DFT results

Calculations on the (10-11) facet of Mg<sub>2</sub>SrF<sub>6</sub> (space group P-31m) (film 13.6 angstroms in thickness) with PET-MAD-S 1.6 (machine-learned potential) yield a surface energy per unit area of 0.62 J/m².

Calculations on the (110) surface of Fe4Pd4Ni (space group I4/mmm) (11.4 Å film) with EAM (force field) yield a surface energy per unit area of 1.71 J/m².

Calculations on the (100) facet of Ga<sub>3</sub>In<sub>2</sub>As<sub>2</sub>Sb<sub>3</sub> (space group Imm2) (film 4.3 angstroms in thickness) with r2SCAN+D4+SOC (remark: doubtful: it includes the strain energy of another functional's geometry) yield a surface energy per unit area of 0.53 J/m².

With DFT-HSE06, we obtain for the (11-20) facet of Al<sub>2</sub>CuNi<sub>2</sub> (space group R3m) (film 8.0 angstroms in thickness) (remark: doubtful: it includes the strain energy of another functional's geometry) a surface energy per unit area of 1.61 J/m².